Simulation summary

Calculations on Al substituting for Si in MoSiAs (P4/nmm) (1 in 8) with r2SCAN yield a substitution energy E_sub of -0.33 eV. With PBE, we obtain for the (001) surface of baddeleyite (zirconia) (film thickness 8.0 Å) an IP of 7.11 eV. With LDA, we obtain for a neutral S-site vacancy (V_S) (site 3 of 4) in a sheet of Mo₃S₄Te₂ (27-atom supercell, elemental reference states) (remark: doubtful: it includes the strain energy of another functional's geometry) an E_form of 3.56 eV. Calculations on Cu₃Ga (P6₃/mmc, hexagonal) with PW91 yield an average volume per atom of 12.7 Å³ per atom. With PET-OMAD-S (machine-learned potential), we obtain for HgZnSe2 (P3m1) a frequency of the lowest Γ-point optical mode (negative values denote imaginary frequencies) of 31.40 1/cm. With r2SCAN, we obtain for a neutral S-site vacancy (V_S) (site 3 of 3) in Mo₂S₃Te (P3m1, trigonal) (24-atom supercell, elemental reference states) (remark: doubtful: it includes the strain energy of another functional's geometry) an E_form of 3.17 eV. With PET-OMAD-S (machine-learned potential), we obtain for Mg3PSb (Cmme) a K0 of 46 GPa. Calculations on MgHg₂S₂Se (P3m1, trigonal) with PBEsol yield a computed band-gap energy of 0.00 eV. Calculations on the (010) surface of Cd₃S₂Se (Imm2, orthorhombic) (film thickness 18.8 Å) with PBEsol yield an electron affinity of 4.71 eV. With PBEsol, we obtain for the (110) surface of gamma-magnesium silver antimonide (film thickness 6.9 Å) a mean nearest-neighbour (NN) spacing of 2.739 angstrom, a separation of the film's two opposite outermost atomic planes of 4.989 angstrom and a shortest interatomic contact of 2.647 angstrom. With WC, we obtain for rock-salt MgSe (Fm-3m) a highest Gamma-point phonon wavenumber of the calculated cell of 225.4 1/cm. With PBEsol, we obtain for HfNb₃C₄ (R3̄m, rhombohedral) a unit-cell parameter a of 3.171 angstrom and a cell length c of 31.08 angstrom.